Simulation summary

1. Ta6Ru6AsTe23 (Cm): r²SCAN B0 29 GPa
2. LuAlO3 (Pnma): HSE06 calculated minimum direct energy gap 7.71 eV
3. BaCdZnAs2 (Cmme): r2SCAN+rVV10 modulus of rigidity (G) 24 GPa, elastic modulus (E) 63 GPa
4. GaAlO3 (R3c): r²SCAN density 5.32 g/cc, energy relative to competing phases 15 meV atom⁻¹, cohesive energy (E_coh) 5.67 eV per atom
5. YSi (Fm-3m): r2SCAN+rVV10 net magnetization 0.00 μB per atom
6. ordered Ga0.2Al0.8N (R3m): r2SCAN+rVV10 formation enthalpy -1.48 eV per atom
7. Bi2O3 (P21212), (010) slab: r²SCAN specific surface energy 0.37 J m⁻²
8. Ba2ScZr2N3 (P4/nmm): r²SCAN B0 41 GPa
9. Ni2Pt2Zn3Ge (P4/mmm): r²SCAN net magnetization 0.00 μB per atom
10. Rb2Zn3Sn2S8 (C222): r²SCAN formation enthalpy -0.89 eV per atom
11. Ca2AlTaO6 (P21/c): HSE06 calculated minimum direct energy gap 5.97 eV, calculated E_gap with SO coupling 5.80 eV
12. Hf2Zr5B4N4 (R3m), (10-17) slab: r²SCAN specific surface energy 2.43 J m⁻²
13. Ni3IrSe8 (R-3): r²SCAN cell volume per atom 18.1 A^3/atom
14. Mg2Sc2Ti5O2N7 (I4/mmm): a learned potential, on a structure that the potential relaxed and DFT didn't mean atomic volume of the structure optimised with a machine-learned potential and not with DFT 9.80 A^3/atom, MLFF formation energy E_form of the MLFF-optimised structure without DFT re-optimisation -2.123 eV per atom, ML-potential decomposition energy (negative if stable, structure relaxed by the potential and not by DFT) 41 meV atom⁻¹
15. Hg3W8S16 (P-3m1), interstitial H: r2SCAN+rVV10, against HSE06's band edges formation energy of H_i⁺ at the VBM 0.15 eV
16. HfNb4C3NH (Cm), (103) slab: r²SCAN (remark: on the second side of (103), with the saddle 0.24 eV below the gas) r²SCAN barrier height Eb for dissociative chemisorption of gaseous NH3 0.00 eV
17. Dy2Pt2O7 pyrochlore, ion: Cu, by: interstitial, directions: 1: a learned potential (on structures that it relaxed and DFT didn't) ML-potential diffusion barrier for interstitial copper along the most favourable path 2.22 eV
18. MgCd11Zn11BeO24 (P1): B3LYP net magnetization 0.00 μB per atom
19. Ta2Pt3Se4S4 (Pbam): r2SCAN+rVV10 modulus of rigidity (G) 21 GPa, elastic modulus (E) 52 GPa
20. Li6Mg6In6Te17Se (P1): the study of doping limits (r2SCAN, against HSE06's band edges) p-type pinning level E_pin − E_VBM 0.96 eV, n-type doping limit below the CBM 0.94 eV, min(n-type doping limit below CBM, p-type doping limit above VBM) 0.94 eV
21. B1 BaO: TASK calculated difference between the minimum direct gap and the fundamental gap with the TASK functional 0.00 eV
22. AlB2-type MgB2 (P6/mmm): r²SCAN density 2.66 g/cc, energy relative to competing phases -29 meV atom⁻¹, cohesive energy (E_coh) 4.88 eV per atom, density of states at the Fermi level 0.22 per eV per atom [lab value: density 2.57 g/cm³, cohesive energy 323.3 kcal/mol (derived from formation enthalpy at 298 K)]
23. Mg9Ni6Ga4O21 (Cm): HSE06 net magnetization 0.00 μB per atom
24. InAl2Sb3 (Cmc21): r²SCAN density 4.74 g/cc, energy relative to competing phases 8 meV atom⁻¹, cohesive energy (E_coh) 3.12 eV per atom
25. AcAl2 (I41/amd): r²SCAN (remark: another defect is cheaper) lowest energy change on exchanging the positions of two dissimilar atoms 3.62 eV
26. Ac2GaN3 (C2/c), (010) surface, against: GaN: band alignment in DD-RSH-CAM (as a correction to r2SCAN+rVV10) (remark: about 1.3 eV less on a face of like energy) DD-RSH-CAM barrier height Φe for electrons coming from GaN 3.26 eV
27. In5O5(OH)Cl4 (P21/m): optB86b-vdW density 4.87 g/cc, energy relative to competing phases 24 meV atom⁻¹
28. CaB2C2 (I4/mcm): r²SCAN density 2.70 g/cc, energy relative to competing phases -68 meV atom⁻¹, cohesive energy (E_coh) 6.36 eV per atom
29. CsZr18Se20 (Pmm2): r²SCAN density 6.49 g/cc, energy relative to competing phases 34 meV atom⁻¹, cohesive energy (E_coh) 5.48 eV per atom, density of states at the Fermi level 0.25 per eV per atom
30. Ti2Ru2Rh2Al3 (I4/mmm): r²SCAN net magnetization 0.00 μB per atom
31. NaLaTa2O7 (P4122), (110) surface: r²SCAN valence band maximum below the vacuum level 6.15 eV
32. CsInHfBr6 (F-43m): HSE06 calculated minimum direct energy gap 4.21 eV, calculated E_gap with SO coupling 4.05 eV